Calculations on TeAsBr (P3m1, No. 156) with PBEsol+D3(BJ) yield a bulk modulus of 41 GPa. With DFT (PBEsol), we obtain for AlNiTcTi (F-43m, No. 216) (at the lattice parameters of TiTcPtAl) a bulk modulus of 145 GPa. With DFT (PBEsol), we obtain for CuRbF6 (R-3, No. 148) a bulk modulus of 14 GPa. With EAM (force field), we obtain for NiPt4Fe5 (Pmmm, No. 47) a bulk modulus of 189 GPa. Calculations on Pt4Ti3 (I4/mmm, No. 139) with PET-OMat-S (machine-learned potential) yield a bulk modulus of 173 GPa. Calculations on LaCa3NP2 (Immm, No. 71) with MACE-MPA-0+D3(BJ) (machine-learned potential) yield a bulk modulus of 64 GPa. With AM05, we obtain for RbLiPtF6 (P312) a bulk modulus of 22 GPa. Calculations on Ga4Al3InAs6Bi2 (Cm, No. 8) with PET-OMAD-S (machine-learned potential) yield a bulk modulus of 55 GPa. With SevenNet-l3i5 (machine-learned potential), we obtain for Cu2PtIr3 (P4mm, No. 99) a bulk modulus of 176 GPa. Calculations on NbCsCl6 (F-43m, No. 216) with DFT (PBEsol) yield a bulk modulus of 6 GPa. Calculations on Pt6NiRu (I4/mmm, No. 139) with MACE-MPA-0 (machine-learned potential) yield a bulk modulus of 263 GPa. Calculations on CoP2O6 (P-31m, No. 162) (at the lattice parameters of CoAs2O6) with optPBE-vdW yield a bulk modulus of 84 GPa.